Task: estimate the AM05 result for Na2NBr (space group P-6m2).
Answer: density of states N(E) averaged over approximately EF ± 0.4 eV 0.323 states/eV per atom